According to HSE06 ΔSCF on r2SCAN+rVV10 geometries, a C atom (bonded to 3 H and C; C-C 1.54 Å) of intact adsorbed ZnEt2 on fluorinated monoclinic HfO2(001) surface with 7.6 bridging F atoms per nm² (adsorbed at an areal density of 0.95/nm²) (remark: not checked against measurements; one of several forms of this termination; the surface is metastable, as it has a lower form) has a core-level C 1s binding-energy shift relative to C bonded to 3 H and C in gaseous ZnEt2 of -0.43 eV.